Within HSE06+SOC, In0.125Ga0.875P/GaAs0.625P0.375 on In0.25Al0.75P(110) is found to have a conduction-band offset (GaAs₀.₆₂₅P₀.₃₇₅ minus In₀.₁₂₅Ga₀.₈₇₅P) of -0.016 eV, a valence-band offset (In₀.₁₂₅Ga₀.₈₇₅P minus GaAs₀.₆₂₅P₀.₃₇₅) of -0.279 eV, a calculated band gap Eg of In₀.₁₂₅Ga₀.₈₇₅P of 2.114 eV and a calculated band gap Eg of GaAs₀.₆₂₅P₀.₃₇₅ of 1.818 eV.

Within r2SCAN+rVV10, the PdCoO₂(011̄2)/NiS(112̄0) interface is found to have a separation work of 1.27 J/m², a shortest nearest-neighbor distance across the interface of 1.96 Å and a contact potential difference (CPD) of -0.43 eV.